SmCuHg intermetallic (space group P6₃/mmc) | r²SCAN | ΔHf: -0.38 eV per atom
lanthanum nickel arsenide (La₅Ni₂As) (space group P2₁/c) | PET-MAD, harmonic, on a structure that the potential relaxed and DFT didn't | lowest Γ-point optical phonon frequency from a machine-learned potential (negative if imaginary): 25 1/cm | highest Γ-point phonon frequency without LO-TO splitting (machine-learning potential): 144 1/cm | MLIP-predicted frequency of the softest cell-doubling mode (negative for an unstable mode): 19 1/cm | MLIP minimum phonon frequency ω_min (negative if imaginary, otherwise 0): 0 1/cm | highest phonon frequency from a machine-learned interatomic potential: 144 1/cm | average phonon frequency from a machine-learning interatomic potential: 86 1/cm